{"formula": "KAsSe2", "sg": "Cc", "xc": "r²SCAN", "calculated widest gap near the Fermi level [eV]": 1.848, "calculated gap between filled and empty levels [eV]": 1.848}
{"formula": "ZnCdO2", "sg": "I-42d", "xc": "HSE", "calculated widest gap near the Fermi level [eV]": 1.452, "calculated gap between filled and empty levels [eV]": 1.452}
{"formula": "ZnWO4", "sg": "P2/c", "case": "Ga substituting for Zn, 1 in 4", "xc": "GGA-PBEsol", "calculated widest gap near the Fermi level [eV]": 2.854, "calculated gap between filled and empty levels [eV]": 0.000}
{"formula": "BiAlCd2O6", "sg": "R3", "xc": "r²SCAN0", "remark": "doubtful", "calculated widest gap near the Fermi level [eV]": 3.181}
{"formula": "Sn2Pb8S5Se5", "sg": "P-1", "xc": "HSE", "calculated widest gap near the Fermi level [eV]": 0.370, "calculated gap between filled and empty levels [eV]": 0.370}
{"formula": "Hg2SiS4", "sg": "I-4", "case": "Bi replacing Hg (Bi_Hg) (site 2 of 2), 1 in 10", "xc": "HSE", "calculated widest gap near the Fermi level [eV]": 1.905, "calculated gap between filled and empty levels [eV]": 0.000}
{"formula": "LuY2LaO6", "sg": "R3", "case": "Al replacing Y (Al_Y) (site 1 of 2), 1 in 6", "xc": "B3LYP", "calculated widest gap near the Fermi level [eV]": 5.941, "calculated gap between filled and empty levels [eV]": 5.941}
{"formula": "Ba4N2FBr", "sg": "R-3m", "case": "Ge replacing N (Ge_N), 1 in 8", "xc": "GGA-PBEsol", "calculated widest gap near the Fermi level [eV]": 0.385, "calculated gap between filled and empty levels [eV]": 0.000}